DFT results

- Ta$_3$Rh$_2$Ir in P4/mmm: r2SCAN meta-GGA Ta 5d projected DOS at the Fermi level (states/eV per Ta atom) 0.87, Rh 4d projected DOS at the Fermi level (states/eV per Rh atom) 0.38, Ir 5d projected DOS at the Fermi level (states/eV per Ir atom) 0.35
- Mn$_4$GaAl$_3$ in Pmmm: r2SCAN meta-GGA Mn 3d projected DOS at the Fermi level (states/eV per Mn atom) 0.43, Ga 4s projected DOS at the Fermi level (states/eV per Ga atom) 0.006, Ga 4p projected DOS at the Fermi level (states/eV per Ga atom) 0.20, Al 3p projected DOS at the Fermi level (states/eV per Al atom) 0.21
- cubic CaMn$_7$O$_{12}$: r²SCAN+U Ca 3d projected DOS at the Fermi level (states/eV per Ca atom) 0.005, Mn 3d projected DOS at the Fermi level (states/eV per Mn atom) 0.18, O 2p projected DOS at the Fermi level (states/eV per O atom) 0.080
- BaSrSn2 in Amm2: r2SCAN meta-GGA Ba 5d projected DOS at the Fermi level (states/eV per Ba atom) 0.42, Sr 4d projected DOS at the Fermi level (states/eV per Sr atom) 0.25, Sn 5s projected DOS at the Fermi level (states/eV per Sn atom) 0.022, Sn 5p projected DOS at the Fermi level (states/eV per Sn atom) 0.19
- HfZrNiAs in P2$_1$/m: r2SCAN meta-GGA Hf 5d projected DOS at the Fermi level (states/eV per Hf atom) 0.56, Zr 4d projected DOS at the Fermi level (states/eV per Zr atom) 0.72, Ni 3d projected DOS at the Fermi level (states/eV per Ni atom) 0.36, As 4s projected DOS at the Fermi level (states/eV per As atom) 0.007, As 4p projected DOS at the Fermi level (states/eV per As atom) 0.063
- Sc2Fe3Si in P63/mmc: r2SCAN meta-GGA Sc 3d projected DOS at the Fermi level (states/eV per Sc atom) 0.10, Fe 3d projected DOS at the Fermi level (states/eV per Fe atom) 0.24, Si 3p projected DOS at the Fermi level (states/eV per Si atom) 0.079
- LaScPd$_6$ in P4/mmm: r2SCAN meta-GGA La 5d projected DOS at the Fermi level (states/eV per La atom) 0.43, La 4f projected DOS at the Fermi level (states/eV per La atom) 0.031, Sc 3d projected DOS at the Fermi level (states/eV per Sc atom) 0.31, Pd 4d projected DOS at the Fermi level (states/eV per Pd atom) 0.093
- MgAgIn$_2$ in R$\bar{3}$m: r2SCAN meta-GGA Ag 4d projected DOS at the Fermi level (states/eV per Ag atom) 0.062, In 5s projected DOS at the Fermi level (states/eV per In atom) 0.11, In 5p projected DOS at the Fermi level (states/eV per In atom) 0.42
- Y$_2$GaAl$_2$ in C2/m: r2SCAN meta-GGA Y 4d projected DOS at the Fermi level (states/eV per Y atom) 0.82, Ga 4s projected DOS at the Fermi level (states/eV per Ga atom) 0.021, Ga 4p projected DOS at the Fermi level (states/eV per Ga atom) 0.23, Al 3p projected DOS at the Fermi level (states/eV per Al atom) 0.23
- Hf$_2$Co$_4$Ga$_3$ in C2/m: r2SCAN meta-GGA Hf 5d projected DOS at the Fermi level (states/eV per Hf atom) 0.38, Co 3d projected DOS at the Fermi level (states/eV per Co atom) 0.34, Ga 4s projected DOS at the Fermi level (states/eV per Ga atom) 0.016, Ga 4p projected DOS at the Fermi level (states/eV per Ga atom) 0.16
- tetragonal AgCa₂SrN in #123: r²SCAN+rVV10 Sr 4d projected DOS at the Fermi level (states/eV per Sr atom) 0.57, Ca 3d projected DOS at the Fermi level (states/eV per Ca atom) 0.39, Ag 4d projected DOS at the Fermi level (states/eV per Ag atom) 0.019, N 2p projected DOS at the Fermi level (states/eV per N atom) 0.18
- La$_2$CoC in Immm: r²SCAN+rVV10 La 5d projected DOS at the Fermi level (states/eV per La atom) 0.71, La 4f projected DOS at the Fermi level (states/eV per La atom) 0.081, Co 3d projected DOS at the Fermi level (states/eV per Co atom) 0.93, C 2p projected DOS at the Fermi level (states/eV per C atom) 0.20
- inverse Heusler Mn$_2$NiAl: r2SCAN meta-GGA Mn 3d projected DOS at the Fermi level (states/eV per Mn atom) 0.50, Ni 3d projected DOS at the Fermi level (states/eV per Ni atom) 0.50, Al 3p projected DOS at the Fermi level (states/eV per Al atom) 0.24
- YMg$_{14}$Ni in Amm2: r2SCAN meta-GGA Y 4d projected DOS at the Fermi level (states/eV per Y atom) 1.54, Ni 3d projected DOS at the Fermi level (states/eV per Ni atom) 0.45
- WRh$_2$Cu in Pmmn: r2SCAN meta-GGA W 5d projected DOS at the Fermi level (states/eV per W atom) 0.51, Rh 4d projected DOS at the Fermi level (states/eV per Rh atom) 0.37, Cu 3d projected DOS at the Fermi level (states/eV per Cu atom) 0.13
- MgZr12Al3 in P4/mmm: r2SCAN meta-GGA Zr 4d projected DOS at the Fermi level (states/eV per Zr atom) 0.93, Al 3p projected DOS at the Fermi level (states/eV per Al atom) 0.19